DFT results

formula  case  functional  remark  ¹⁷O NMR quadrupolar coupling parameter C_Q [MHz]
a-InGaZnO4  O atom (bonded to 2 In, 1 Ga and 1 Zn; 2.88 Å from the defect) at interstitial H (charge -1; as H on metal; nearest metals Ga at 1.5 Å, Zn at 2.3 Å, Ga at 2.5 Å, Ga at 2.9 Å and Zn at 3.0 Å)  HSE06 on r2SCAN geometries  such values missed their lab check; a learned potential made the glass; the structure isn't a minimum in HSE06; usually not the lowest form at this charge  3.06